Computed values

KNaPb2Br6 [R3], neutral Na-on-Pb antisite (site 1 of 2), 30-atom cell, from the pure elements
functional: r²SCAN
E_f: 0.17 eV

Ag3Zn3In [P6_3/m], In(Zn)^{0}, 28-site supercell
functional: GGA-PBEsol
electronic density of states near the Fermi level (within about 0.4 eV): 0.227 states/eV per atom

Ga3S4 [I41/amd], Cd substituting for Ga (4-fold site), 1 in 12
functional: GGA-PBEsol
substitutional energy: -0.41 eV

Ti3Pd2Al2 [R-3m], v(Al)^{0}, 28-atom cell, μi = μi(pure element)
functional: GGA-PBEsol
E_f: 1.55 eV

Ti6Rh7Al16 [Fm-3m], Mg(i)^{0}, 29-site supercell
functional: HISS
electronic density of states near the Fermi level (within about 0.4 eV): 0.315 states/eV per atom

RbNiInCl6 [P312], Cl(i)^{0}, 27-atom cell, μi = μi(pure element)
functional: MACE-MPA-0 (machine-learned potential)
E_f: 0.21 eV

YMn2GeSi, slab cut parallel to the (100) plane, around 8 angstroms thick, outermost manganese swapped out for rhenium
functional: HSE03
electronic density of states near the Fermi level (within about 0.2 eV): 0.583 states/eV per atom

Fe5Co4Pd [P4/m]
functional: EAM (force field)
bulk modulus K: 186 GPa

LaScPd2 [P4/mmm], (110) face, film 7.2 angstroms in thickness
functional: LDA
work function Φ: 3.28 eV

L12 PdCu3 [Pm-3m], Sc substituting for Pd, 1 in 8
functional: HSE06
substitutional energy: 0.27 eV

YAuCuIn, slab cut parallel to the (110) plane, around 10 angstroms thick, outermost gold swapped out for platinum
functional: rev-vdW-DF2
work function Φ: 3.91 eV

CsO2Cl [Cmcm], (100) surface, 16.2 Å film
functional: r²SCAN
⟨dNN⟩: 1.952 Å
vertical distance between the film's topmost and bottommost nuclei: 15.54 Å
minimum interatomic distance: 1.558 Å

ScMnFe2C [P4/mmm]
functional: HSE06
electronic density of states near the Fermi level (within about 0.4 eV): 0.321 states/eV per atom
near-EF spin polarization: -31.05 %
maximum local spin moment: 3.592 μB

V3Al [P4/mmm], Ta(V) (9-fold site), doped with 4.17% tantalum
functional: r²SCAN
unit-cell parameter a: 3.081 Å
c-axis length: 5.865 Å
mean dopant-site bond length (CN = 9): 2.703 Å
atomic volume change ΔΩ/Ω0: 1.209 %

Mg3RuPd2Sn3 [P-62m], (10-10) face, film 19.7 angstroms in thickness
functional: HSE06
work function Φ: 4.35 eV

Co4NiPt4Cu [Cm]
functional: GGA-PBEsol
formation energy from the elements: 0.01 eV/atom

Tl3SeF [P21/m], (100) surface, 15.2 Å film
functional: LDA
E_vac − E_VBM: 4.04 eV

ordered Ta0.5Nb0.5C [P4/nmm], (100) face, film 9.4 angstroms in thickness
functional: HSE06
electronic density of states near the Fermi level (within about 0.2 eV): 0.265 states/eV per atom

Zr2PS2 [R-3m], I(S), 1 out of 14
functional: BEEF-vdW
remark: doubtful: it includes the strain energy of another functional's geometry
substitutional energy: 0.47 eV

Mn [Cmcm], neutral H interstitial, 24-atom cell, from the pure elements
functional: SevenNet-0 (machine-learned potential)
E_f: 0.01 eV

TiAlO3 [Pnma]
functional: GGA-PBEsol
electronic density of states near the Fermi level (within about 0.4 eV): 0.431 states/eV per atom
near-EF spin polarization: 97.03 %
maximum local spin moment: 0.906 μB
Al2O3–Ti2O3 mixing energy (Pbcn endmembers as reference): 73.02 meV/atom

Ti7Cu3Al4 [P4mm]
functional: MACE-MPA-0 (machine-learned potential)
G_Hill: 54.40 GPa
polycrystalline Young's modulus (Hill): 142.4 GPa
c11: 181.7 GPa
c12: 78.82 GPa
c13: 108.5 GPa
c33: 161.4 GPa

Ti3Au4Al [I4/mmm], (100) face, film 6.6 angstroms in thickness
functional: HISS
electronic density of states near the Fermi level (within about 0.2 eV): 0.265 states/eV per atom
near-EF spin polarization: 0.18 %
maximum local spin moment: 1.508 μB

NaBa3IrO6 [R-3c], v(Na)^{0}, 44-site supercell
functional: GGA-PBEsol
electronic density of states near the Fermi level (within about 0.4 eV): 0.408 states/eV per atom
near-EF spin polarization: -55.84 %
total magnetic moment per cell: 8.997 μB
maximum local spin moment: 1.033 μB